Within DFT-PBEsol, tetragonal Sr2CdAl7 (space group P-4m2, #115) is found to have a ρ of 3.576 g/cm³, a ⟨d_NN⟩ of 2.788 Å, a cell length a of 4.413 Å, a lattice constant c of 11.36 Å and a mean Cd-site bond distance (CN = 4) of 2.707 Å.
PbTiO3 (space group Amm2) was studied in DFT-PBEsol, where its ρ equals 8.146 g/cm³, its ⟨d_NN⟩ equals 1.982 Å, its cell length a equals 3.888 Å, its unit-cell edge length b equals 5.587 Å, its lattice constant c equals 5.687 Å and its mean Pb-site bond distance (CN = 12) equals 2.813 Å. In experiments on PbTiO3 (P4mm), the density is 7.9 g/cm³ (single crystal).
tetragonal In2GeTe4 (space group I-4m2, #119) was studied in DFT (r2SCAN), where its ρ equals 6.294 g/cm³, its ⟨d_NN⟩ equals 2.924 Å, its cell length a equals 6.041 Å, its lattice constant c equals 11.75 Å and its mean In-site bond distance (CN = 6) equals 2.996 Å.
Within DFT (r2SCAN), tetragonal SrCo3O4 (space group P4/mmm, #123) is found to have a ρ of 5.053 g/cm³, a ⟨d_NN⟩ of 2.043 Å, a cell length a of 5.546 Å, a lattice constant c of 3.509 Å and a mean Co-site bond distance (CN = 4) of 1.959 Å.
Within DFT (r2SCAN), orthorhombic Sc4Al3Ge (space group Pmm2, #25) is found to have a ρ of 3.373 g/cm³, a ⟨d_NN⟩ of 2.725 Å, a cell length a of 3.949 Å, a unit-cell edge length b of 3.981 Å, a lattice constant c of 10.44 Å and a mean Al-site bond distance (CN = 9) of 2.859 Å.
Within HSE06+D3, rhombohedral In2S3 (space group R-3m, #166) is found to have a ρ of 4.480 g/cm³, a ⟨d_NN⟩ of 2.563 Å, a cell length a of 3.788 Å, a lattice constant c of 29.15 Å and a mean In-site bond distance (CN = 6) of 2.660 Å. As measured, In2S3 (β, I41/amd) has a density of 4.613 g/cm³ (single crystal).
Within DFT (r2SCAN), rhombohedral Ga5N4Sb (space group R3m, #160) is found to have a ρ of 5.999 g/cm³, a ⟨d_NN⟩ of 2.027 Å, a cell length a of 3.174 Å, a lattice constant c of 50.09 Å and a mean Sb-site bond distance (CN = 4) of 3.057 Å.
tetragonal RuAu7 (space group I4/mmm, #139) was studied in DFT-PBEsol, where its ρ equals 18.54 g/cm³, its ⟨d_NN⟩ equals 2.855 Å, its cell length a equals 5.752 Å, its lattice constant c equals 8.016 Å and its mean Ru-site bond distance (CN = 12) equals 2.862 Å.